| crystal | functional | remark | result |
|---|---|---|---|
| amorphous In37Sn32Zn31 oxide | r2SCAN+rVV10 | a learned potential made the glass | mass density ρm 6.508 g/cm^3; E 113 GPa; mean cation coordination number 5.31; average bond length d_avg 2.089 Å; ΔE_form -1.72 eV per atom |
| a-Si–La–Zr–O–N (21.2 at.% Si, 10 at.% La, 7.3 at.% Zr, 39.9 at.% O and 21.5 at.% N) | r2SCAN+rVV10 | a learned potential made the glass | mass density ρm 4.369 g/cm^3; E 105 GPa; mean cation coordination number 5.13; average bond length d_avg 2.094 Å; ΔE_form -2.62 eV per atom |
| a-Hf–Ta–O (28.4 at.% Hf, 4.2 at.% Ta and 67.4 at.% O) | DFT (r2SCAN) | a learned potential made the glass | εs 18.6 |
| a-Al–Zr–Hf–O (15.1 at.% Al, 13.3 at.% Zr, 7.5 at.% Hf and 64.2 at.% O) | r2SCAN+rVV10 | a learned potential made the glass | mass density ρm 5.683 g/cm^3; E 153 GPa; mean cation coordination number 5.77; average bond length d_avg 2.019 Å; ΔE_form -3.51 eV per atom |
| a-Ga–In–Zn–O (16.1 at.% Ga, 14.4 at.% In, 11.9 at.% Zn and 57.6 at.% O) | r2SCAN+rVV10 | a learned potential made the glass | mass density ρm 5.835 g/cm^3; E 98.5 GPa; mean cation coordination number 4.72; average bond length d_avg 2.010 Å; ΔE_form -1.80 eV per atom |
| a-AsSbTe (atomic ratio As:Sb:Te = 29:20:51) | DFT (r2SCAN) | a learned potential made the glass | εs 34.2 |
| amorphous Si51Al37P12 oxide | r2SCAN with HSE06's shift | a learned potential made the glass | computed optical band gap (Tauc) 6.70 eV; index of refraction at 633 nm 1.515 |
| amorphous Hf66Zr19La15 oxide | r2SCAN with HSE06's shift | a learned potential made the glass | computed optical band gap (Tauc) 5.44 eV; index of refraction at 633 nm 2.068 |
| a-Zn–Ge–In–O (29.3 at.% Zn, 10.9 at.% Ge, 3.5 at.% In and 56.3 at.% O) | r2SCAN+rVV10 | a learned potential made the glass | mass density ρm 5.255 g/cm^3; E 80.4 GPa; mean cation coordination number 4.36; average bond length d_avg 1.957 Å; ΔE_form -1.65 eV per atom |
| amorphous Ge43Ag19Te38 | r2SCAN+rVV10 | a learned potential made the glass | mass density ρm 6.199 g/cm^3; E 39.9 GPa; mean coordination 4.04; average bond length d_avg 2.720 Å; ΔE_form 0.0754 eV per atom |
| a-Mg–Si–Ta–O (21.6 at.% Mg, 14.8 at.% Si, 3.6 at.% Ta and 60.1 at.% O) | a learned potential | - | ρ_mass 3.391 g/cm^3; total atomic number density 80.16 atoms/nm³; mean cation coordination number 4.637 |
| a-Hf–Al–Zr–O (22.5 at.% Hf, 7.6 at.% Al, 4.5 at.% Zr and 65.4 at.% O) | r2SCAN+rVV10 | a learned potential made the glass | mass density ρm 7.777 g/cm^3; E 145 GPa; mean cation coordination number 5.97; average bond length d_avg 2.051 Å; ΔE_form -3.61 eV per atom |